## amorphous Si3N4 with 4.3 NH2 and 4.3 NH per nm², reaction RuCpEt(CO)2 → Ru(C5H5)Et(CO)* + CO (RuCpEt(CO)2 = dicarbonyl(cyclopentadienyl)(ethyl)ruthenium) at a full inhibitor layer of acetic acid (bound by AcOH + NH2* → C2H3O2* + NH3; 4.3 per nm²), 1.16 nm² cell
HSE06-D3(BJ)//r²SCAN+rVV10 results
remark: not checked against measurements; its edge-sharing tetrahedra may be unusually reactive; one patch of a glass that a learned potential made; the slab has a lower form
ΔE, separated reactants → adsorbed products: 2.22 eV
overall energy change of reaction from isolated reactants to isolated products: 2.26 eV

## otherwise H-terminated Si(110), band of the Si-Si stretch of SiH3 bonded to Si (mixed with the motion of the slab's own bonds; one mode per cell) at the reacting site before the step SiH3* → SiH* + H2(g) (at two bonded surface atoms (Si-SiH3 and Si-H)), computational cell 1.3 nm² in area
rev-vdW-DF2 results
remark: less sure, as it couples to atoms that were held
harmonic vibrational frequency: 437 cm^-1